DFT results

euclase (BeAlSiO$_{4}$(OH)) was studied in DFT-HSE06, where its theoretical direct gap E$_{g}$^dir equals 7.71 eV.
Within r2SCAN+DMFT at 600 K, Mg4VO5 (R-3m) (double counting: following, bands: r2scan, kelvin: 600) is found to have a DMFT magnetic-ion character of the band-edge states (lesser of the two edge values, 0 if there is no gap or a broad band defines it) of 91 %.
Ac2 C2 Te1 (C2/c, monoclinic) was studied in DFT-r2SCAN, where its ρ equals 7.58 g/cc, its ΔE vs. competing phases equals 13 meV atom⁻¹, its E$_{coh}$ per atom equals 5.82 eV per atom and its DOS(E$_{F}$) equals 0.15 per eV per atom.
Within DFT-HSE06, half-Heusler lithium zinc phosphide is found to have a theoretical E$_{g}$ of 2.07 eV. In experiments on it, the band gap is 2.04 eV (direct).
Within DFT-r2SCAN, Ga2 Mg1 N4 Si1 (Pmn2$_{1}$, orthorhombic) is found to have a bulk modulus of 193 GPa.
The (310) surface of Y3PbC (Pm-3m) was studied in DFT-r2SCAN, where its WF equals 2.93 eV.
Within DFT-r2SCAN, the (110) fluoro-tremolite Ca$_{2}$Mg$_{5}$Si$_{8}$O$_{22}$F$_{2}$ surface is found to have a γ$_{surf}$ of 0.88 J/m^2.
Within DFT-HSE06, ordered Sn$_{0.5}$Si$_{0.5}$O$_{2}$ (I-4, tetragonal) is found to have a theoretical direct gap E$_{g}$^dir of 5.43 eV.
Within DFT-r2SCAN, molybdenum gallium carbide (Mo$_{2}$Ga$_{2}$C) (P6$_{3}$/mmc, hexagonal) is found to have a magnetic moment of 0.00 Bohr magnetons per atom.
ZrNiH3 (Cmcm) was studied in derived from the RPA on the volume (on r2SCAN's orbitals), where its density calculated in the random-phase approximation equals 6.44 g/cc.
Within r2SCAN+rVV10, the (31-42) face of huntite (CaMg$_{3}$(CO$_{3}$)$_{4}$) is found to have a γ$_{surf}$ of 1.02 J/m^2.
Ge3 Mg2 O8 (P6$_{3}$mc, hexagonal) was studied in DFT-HSE06, where its theoretical E$_{g}$ equals 4.79 eV.